Simulation summary

r²SCAN gives K3Mg4Ga4(NO)F24·H2O [No. 1] a bulk modulus B of 52 GPa. r²SCAN gives δ-NiIn [Pm-3m] a ρ of 9.54 g cm⁻³, an energy of cohesion of 3.64 eV per atom and a density of states at the Fermi energy of 0.426 per eV per atom. r²SCAN gives BaMo2O6 [No. 2] a largest atom-resolved magnetic moment of 0.23 Bohr magnetons, a magnetic polarization J of 0.00 T, a spin polarization ratio at the Fermi energy (absolute value) of 0.00 % and a magnetic energy difference ΔE = E_other − EFM (lowest-energy other order) of -7 meV per magnetic atom. r2SCAN+U gives F4InTi [No. 62] a ρ of 4.18 g cm⁻³ and an energy above the lowest-energy combination of other phases of 11 meV per atom. r2SCAN+rVV10 gives AlInNbSe5 [No. 5] a magnetic energy difference ΔE = E_other − EFM (lowest-energy other order) of -6 meV per magnetic atom. r2SCAN+rVV10 gives CoTe5Ti2 [No. 162] (remark: the magnetic order is undecided) a net spin moment of 0.0 μB per atom. r2SCAN+rVV10 gives Co2RuSb4 [No. 14] a largest atom-resolved magnetic moment of 0.99 Bohr magnetons, a magnetic polarization J of 0.00 T and a spin polarization ratio at the Fermi energy (absolute value) of 0.00 %. HSE predicts that BePN2 [C2/m] has a computed band-gap energy of 4.3 eV. r²SCAN gives IrRh4Zr [No. 123] an average volume per atom of 15 Å^3/atom. r²SCAN gives lithium iron nitride [No. 64] a bulk modulus B of 96 GPa. r2SCAN+rVV10 gives the (301) face of lanthanum tantalum oxynitride [No. 46] a surface energy per unit area of 1.9 J/m^2. optB86b-vdW gives Pb2Ra5Te4 [No. 166] a computed band-gap energy of 0.0 eV. r²SCAN gives C2NbTi2 [No. 166] a largest atom-resolved magnetic moment of 0.16 Bohr magnetons, a magnetic polarization J of 0.13 T, a spin polarization ratio at the Fermi energy (absolute value) of 1 % and a magnetic energy difference ΔE = E_other − EFM (lowest-energy other order) of 11 meV per magnetic atom. r²SCAN gives AuF6HfIn [No. 14] an average volume per atom of 15 Å^3/atom. r²SCAN gives Ba2GaGe2K2 [No. 6] a net spin moment of 0.0 μB per atom. r²SCAN predicts that Ag3F8 [P21/c] (remark: the magnetic order is undecided) has a largest atom-resolved magnetic moment of 0.54 Bohr magnetons and a magnetic polarization J of 0.08 T. r2SCAN+U predicts that NaMn2O3 [P-31m] has a stabilization energy of the most stable spin configuration found, collinear or not, relative to the trial's own configuration of 5.7 meV per magnetic atom, a frozen-geometry noncollinear (NCL) energy gain of 7.9 meV per magnetic atom, a stabilisation energy of non-collinear magnetic order with respect to the lowest-energy collinear order of 5.7 meV per magnetic atom and a noncoplanar stabilization energy relative to the most stable coplanar or collinear spin configuration of 0.0 meV per magnetic atom. r²SCAN predicts that WRuIr2Pt [P4/nmm] has a ρ of 19.66 g cm⁻³, an energy above the lowest-energy combination of other phases of 164 meV per atom, an energy of cohesion of 6.98 eV per atom and a density of states at the Fermi energy of 0.72 per eV per atom. r2SCAN+DMFT at 600 K with J = 0.4 eV and a fixed double counting gives FeMgRh2Sc2 [No. 164] (j: 0.4, double counting: fixed, bands: r2scan, kelvin: 600) a proportion of states on the magnetic ions at the poorer edge of the DMFT band gap, defined as 0 if the gap is absent or set by a broad band of 0.00 %. r2SCAN+U predicts that Mn2O4Zr [No. 91] has a net spin moment of 0.0 μB per atom. r2SCAN+rVV10 gives anti-K2NiF4-type As2Ba4O a shear modulus G of 25 GPa and an elastic modulus of 62 GPa. r2SCAN+DMFT at 600 K, paramagnetic predicts that O3SrV [No. 194] (double counting: following, bands: r2scan, kelvin: 600) has a charge gap of the paramagnetic DMFT solution of 0.0 eV and a max. local √⟨m_z²⟩ (DMFT) of 1.56 Bohr magnetons. r²SCAN gives Ag2Mg2O5Si [No. 5] a ΔEf of -2.1 eV per atom. r2SCAN+U predicts that CuF6KMn [No. 131] (remark: not an altermagnet) has a current spin polarization P (maximized over direction) of 0.00 %, a largest altermagnetic band splitting of 0.00 eV and a mean altermagnetic spin-splitting energy ⟨ΔE⟩ of 0.000 eV. HSE gives Li6ZnV3O3H6F23 [R3] a ΔEf of -2.5 eV per atom. GGA-PBEsol gives LiCo3C [Pm-3m] a shear modulus G of 106 GPa and an elastic modulus of 272 GPa. r²SCAN predicts that CrGe4 [No. 164] has an average volume per atom of 21 Å^3/atom. r2SCAN+rVV10 predicts that CrIPo [No. 164] has a bulk modulus B of 27 GPa. r2SCAN+rVV10 predicts that GeSe6Y2Zr [No. 11] (spin-paired calculation) has a ΔEf of -1.6 eV per atom. revTPSS gives Ge6Rh7Y4 [No. 229] a ΔEf of -1.0 eV per atom. r²SCAN predicts that GeRuO3 [C2/c] has a ΔEf of -1.1 eV per atom. r²SCAN predicts that BaHfSnTe5 [Pmc21] has a computed minimum direct energy gap of 0.54 eV.